First-principles data

[DFT-HSE06] tetragonal GaNi4SbSn2 (#139): formation energy from the elements = 0.1 eV atom⁻¹
[DFT (LDA)] rhombohedral AlPdSr2 (#160): softest optical mode frequency at q = 0 (negative if unstable) = 70.42 cm⁻¹